Simulation summary

With DFT-r2SCAN, we obtain for LaYAu (space group P4/nmm) an interband ε2 (0.5 eV) of 29, an interband ε2 (0.75 eV) of 14, an interband ε2 (1 eV) of 19, an interband ε2 (1.25 eV) of 21, an interband ε2 (1.5 eV) of 24 and an interband ε2 (2 eV) of 20.
Calculations on YPt10Bi (space group Pmmm, #47) with DFT-r2SCAN yield a field gradient Vzz (Y) of 9.73 ×10²¹ V/m², a field gradient's asymmetry (Y) of 0.04, a field gradient Vzz (Bi) of 52.6 ×10²¹ V/m², a field gradient's asymmetry (Bi) of 0.03, a quadrupole coupling size (Bi) of 537 MHz and a highest NQR line (Bi) of 89.5 MHz.